Computed values

## La:Hf0.5Zr0.5O2 in the antipolar Pbca phase, 12.5 cation% La, with compensating V_O on 3.12% of O sites, on a (111) polar-phase template at 0% epitaxial strain, in its own energetically favored orientation, one Hf14Zr14La4O62 quasirandom configuration
r2SCAN+rVV10 results
remark: not checked against measurements
shortest pseudocubic lattice parameter: 5.080 Å
median of the three pseudocubic lattice parameters: 5.170 Å
largest of the three pseudocubic cell lengths: 5.289 Å